Computed values

r²SCAN+rVV10 run on C15H8Br2N2 (P-1) finished: distance to the convex hull = 427 meV per atom, cohesion energy = 5.28 eV atom⁻¹, theoretical density = 1.93 g/cc
r²SCAN+rVV10 run on BeTe (P-3m1) finished: electron effective mass m* = 0.37 m_0
r²SCAN+U run on AlNiMg30O32 (P4/mmm) finished: Ni magnetic moment = 0.92 Bohr magnetons
r²SCAN+rVV10 run on C13H14O3S (P-1) finished: electric field gradient V_zz at S = -26.9 ×10²¹ V/m², S quadrupolar asymmetry parameter η_Q = 0.63, magnitude of e²qQ/h at the S site = 45.2 MHz, highest NQR transition frequency for S = 24.1 MHz
r²SCAN+rVV10 run on La4SbAs2 (Cmcm) finished: La 5d PDOS per atom integrated over occupied states = 2.1, La 4f PDOS per atom integrated over occupied states = 0.1, band center ε_4f − E_F of occupied La states = -2.00 eV, Sb 5s PDOS per atom integrated over occupied states = 1.5, band center ε_5s − E_F of occupied Sb states = -9.21 eV, Sb 5p PDOS per atom integrated over occupied states = 3.8
r²SCAN+U+rVV10 run on KAgVBr6 (C2) finished: electron density-of-states effective mass = 9.4 m_0, effective conduction band density of states (300 K) = 7.2e+20 cm⁻³, CB1–CB2 separation within the CBM spin channel = 0.75 eV, m_h = 4.1 m_0, valence band DOS mass = 4.1 m_0, N_V (300 K) = 2.1e+20 cm⁻³
r2SCAN meta-GGA run on Sn3Pd (Cmcm) finished: color coordinate L* = 88, CIELAB red-green coordinate a* = 0.00, b* value = 1, chroma in the CIE L*a*b* colour space = 1
r2SCAN meta-GGA run on Al3Ni4Sc2 (Cmce) finished: imaginary part of the interband dielectric function at 0.5 eV = 90, imaginary part of the interband dielectric function at 0.75 eV = 62, imaginary part of the interband dielectric function at 1 eV = 37, imaginary part of the interband dielectric function at 1.25 eV = 23, imaginary part of the interband dielectric function at 1.5 eV = 21, imaginary part of the interband dielectric function at 2 eV = 17
r²SCAN+rVV10 run on RbNaWS4 (P21/m) finished: average net Bader charge per Rb atom = 0.85 e, average net Bader charge per Na atom = 0.88 e, average net Bader charge per W atom = 1.81 e, average net Bader charge per S atom = -0.89 e
r2SCAN meta-GGA run on Al2Zn9Y (I41/amd) finished: ρ × λ (worst axis) = 29.0 ×10⁻¹⁶ Ω m²
r²SCAN+U run on Al2MnAsO8 (Cmmm) finished: imaginary part of the interband dielectric function at 0.5 eV = 7.4, imaginary part of the interband dielectric function at 0.75 eV = 4.0, imaginary part of the interband dielectric function at 1 eV = 2.1, imaginary part of the interband dielectric function at 1.25 eV = 0.83, imaginary part of the interband dielectric function at 1.5 eV = 0.29, imaginary part of the interband dielectric function at 2 eV = 0.54
r2SCAN meta-GGA run on Ga2Cr (P4/mmm) finished: free-carrier plasma energy without interband screening = 3.28 eV, unscreened plasma energy (minimum over polarisation directions) = 2.71 eV, energy of the lowest plasmon mode = 15.01 eV, total solar absorptance of an opaque surface = 53 %, luminous transmittance of a 10 nm thick film = 18 %, spectral width of the indefinite-permittivity range = 0.03 eV